DFT results

With harmonic transition-state theory on r²SCAN+rVV10//rev-vdW-DF2, we obtain for CH3NH* → CH3N* + H* on the Si-terminated tetragonal WSi2(112) surface (remark: the same calculation in rev-vdW-DF2 missed its lab check on barriers; the surface itself rearranges) a log10 of the forward rate coefficient in s⁻¹ at 200 °C of -3.8, a log10 of the forward rate coefficient in s⁻¹ at 300 °C of -1.0, a log10 of the forward rate coefficient in s⁻¹ at 400 °C of 0.9 and a log10 of the reverse rate constant in s⁻¹ at 300 °C, per site at unit coverages of -1.4. With harmonic transition-state theory on rev-vdW-DF2, we obtain for HCN(ads) → CN(ads) + H(ads) on the Ir(211) surface (remark: this method missed its lab check on barriers) a log10 of the forward rate coefficient in s⁻¹ at 200 °C of 8.1, a log10 of the forward rate coefficient in s⁻¹ at 300 °C of 8.9, a log10 of the forward rate coefficient in s⁻¹ at 400 °C of 9.4, a log10 of the reverse rate constant in s⁻¹ at 300 °C, per site at unit coverages of 5.0 and a log10 of the reactive sticking probability at 300 °C of 0.0. Calculations on the reaction AlH(Cp)* → Al(Cp)* + H* on Al/Co-terminated CoAl(110) with harmonic transition-state theory on rev-vdW-DF2 (remark: this method missed its lab check on barriers) yield a log10 of the forward rate coefficient in s⁻¹ at 200 °C of 12.9, a log10 of the forward rate coefficient in s⁻¹ at 300 °C of 12.9, a log10 of the forward rate coefficient in s⁻¹ at 400 °C of 12.9 and a log10 of the reverse rate constant in s⁻¹ at 300 °C, per site at unit coverages of 8.1. Calculations on CH3C(CH2)C(C)CH2(ads) → CH2C(C)C(CH2)CH2(ads) + H(ads) on the Ru(10-15) surface with harmonic transition-state theory on rev-vdW-DF2 (remark: this method missed its lab check on barriers) yield a log10 of the forward rate coefficient in s⁻¹ at 200 °C of 6.2, a log10 of the forward rate coefficient in s⁻¹ at 300 °C of 7.3, a log10 of the forward rate coefficient in s⁻¹ at 400 °C of 8.1 and a log10 of the reverse rate constant in s⁻¹ at 300 °C, per site at unit coverages of 6.1. With harmonic transition-state theory on rev-vdW-DF2, we obtain for cyclo[CH(SiCl2)CHCHCHCH]* → cyclo[CH(SiCl)CHCHCHCH]* + Cl* on Si-terminated IrSi(011) (b < a < c) (remark: this method missed its lab check on barriers) a log10 of the forward rate coefficient in s⁻¹ at 200 °C of 8.7, a log10 of the forward rate coefficient in s⁻¹ at 300 °C of 9.4, a log10 of the forward rate coefficient in s⁻¹ at 400 °C of 9.9 and a log10 of the reverse rate constant in s⁻¹ at 300 °C, per site at unit coverages of 8.8. With harmonic transition-state theory on r²SCAN+rVV10//rev-vdW-DF2, we obtain for bond scission in SiFCH3* yielding SiCH3* + F* on hexagonal MoSi2(10-11) terminated by Si atoms (remark: the same calculation in rev-vdW-DF2 missed its lab check on barriers) a log10 of the forward rate coefficient in s⁻¹ at 200 °C of 7.7, a log10 of the forward rate coefficient in s⁻¹ at 300 °C of 8.5, a log10 of the forward rate coefficient in s⁻¹ at 400 °C of 9.0 and a log10 of the reverse rate constant in s⁻¹ at 300 °C, per site at unit coverages of 6.8. Calculations on the surface reaction Al(CH3)3* + TiBr4* → Al(CH3)3Br* + TiBr3* on the Al-terminated γ-TiAl(110) surface with harmonic transition-state theory on r²SCAN+rVV10//rev-vdW-DF2 (remark: the same calculation in rev-vdW-DF2 missed its lab check on barriers; the energy of spin polarization is rev-vdW-DF2's; may be too high, as its change with spin is borrowed; the path may rise further; a much lower path may exist; only an estimate, as no saddle converged; the slab's lower magnetic state isn't used) yield a log10(kf/s⁻¹) at 200 °C, per site at unit coverages of -18.3, a log10(kf/s⁻¹) at 300 °C, per site at unit coverages of -12.9, a log10(kf/s⁻¹) at 400 °C, per site at unit coverages of -9.2 and a log10 of the reverse rate constant in s⁻¹ at 300 °C, per site at unit coverages of -7.8. Calculations on the reaction CH2CH* → C2H2* + H* on Mo(111) with harmonic transition-state theory on r²SCAN+rVV10//rev-vdW-DF2 (remark: the same calculation in rev-vdW-DF2 missed its lab check on barriers) yield a log10 of the forward rate coefficient in s⁻¹ at 200 °C of 12.5, a log10 of the forward rate coefficient in s⁻¹ at 300 °C of 12.6, a log10 of the forward rate coefficient in s⁻¹ at 400 °C of 12.6 and a log10 of the reverse rate constant in s⁻¹ at 300 °C, per site at unit coverages of 3.1.